rhombohedral LaCo2Ge (R-3m) / DFT (PBE) / mean Fermi velocity ⟨vF⟩: 2.883 10⁵ m/s
NiCu (Pm-3m) / DFT-LDA / mean Fermi velocity ⟨vF⟩: 2.135 10⁵ m/s / largest single-site spin moment (m_max): 0.174 Bohr magnetons
hexagonal zirconium monotelluride (P-6m2) / revPBE / mean Fermi velocity ⟨vF⟩: 2.737 10⁵ m/s
L12 Ni3Fe / vdW-DF-C09 (remark: doubtful) / mean Fermi velocity ⟨vF⟩: 3.242 10⁵ m/s
TiMoN2 (P-3m1) / DFT (PBEsol) / mean Fermi velocity ⟨vF⟩: 3.598 10⁵ m/s
tetragonal V2ZnAl (P4/mmm) / DFT (PBE) (remark: doubtful) / mean Fermi velocity ⟨vF⟩: 2.797 10⁵ m/s
tetragonal Ti2PtAu (P4/mmm) / WC (remark: doubtful) / mean Fermi velocity ⟨vF⟩: 3.272 10⁵ m/s
tetragonal CuSnO2 (P4mm) / DFT-LDA / mean Fermi velocity ⟨vF⟩: 3.522 10⁵ m/s
trigonal ordered In0.5Ga0.5P0.5Sb0.5 (P3m1) / DFT (PBEsol) (remark: doubtful) / mean Fermi velocity ⟨vF⟩: 3.645 10⁵ m/s
SnSb (P4/mmm) / DFT (PBEsol) (remark: doubtful) / mean Fermi velocity ⟨vF⟩: 11.71 10⁵ m/s
cubic palladium (Fm-3m) / DFT-LDA / mean Fermi velocity ⟨vF⟩: 3.036 10⁵ m/s
cubic terbium nitride (Fm-3m) / DFT (PBE) / mean Fermi velocity ⟨vF⟩: 0.865 10⁵ m/s / largest single-site spin moment (m_max): 5.878 Bohr magnetons [experiment: ordered moment = 7 μB (rock salt, for Tb)]
tetragonal TiVMnFe (P4mm) / DFT (PBEsol) / mean Fermi velocity ⟨vF⟩: 3.597 10⁵ m/s
cubic cadmium selenide (Fm-3m) / DFT (PBEsol) / mean Fermi velocity ⟨vF⟩: 4.372 10⁵ m/s
hexagonal MgLu (P-6m2) / DFT (PBEsol) / mean Fermi velocity ⟨vF⟩: 3.333 10⁵ m/s